First-principles data

Calculations on SnGe₂N₄ in P2₁/m with DFT-PBE (remark: doubtful: it includes the strain energy of another functional's geometry) yield a Sn₃N₄–Ge₃N₄ mixing energy (P63/m endmembers as reference) of 37.61 meV/atom.